First-principles data

Crystal  Symmetry  System  Theory  Remark  Smallest-magnitude principal value of the ⁸⁷Sr hyperfine tensor [MHz]  Strontium-87 hyperfine tensor eigenvalue with the middle absolute value [MHz]  Strontium-87 hyperfine tensor eigenvalue with the largest absolute value [MHz]
ordered Hf₀.₅Zr₀.₅O₂  Pc, monoclinic  pair made of carbon replacing oxygen and strontium replacing hafnium (C_O–Sr_Hf), polar orthorhombic phase, Hf and Zr in alternate (001) planes, charge +1, spin 1/2, on the O site with 2 Hf and 2 Zr at a mean 2.19 Å, about C1 symmetry, nucleus: Sr with 7 O at 2.26 to 3.08 Å, part of the defect, 3.13 Å from the atom with the most spin  DFT-HSE06  this charge is never the stable one; the isotropic part lacks core polarization  0.43  0.61  0.68
HfO2  Pca21  Sr on Hf's site next to Sr on Hf's site, charge -1, spin 1/2, about C1 symmetry, nucleus: Sr with 8 O at 2.33 to 2.96 Å, part of the defect, 2.33 Å from the atom with the most spin  DFT-HSE06  the electron may be partly the host's own; the isotropic part lacks core polarization  -12.3  -12.4  -33.3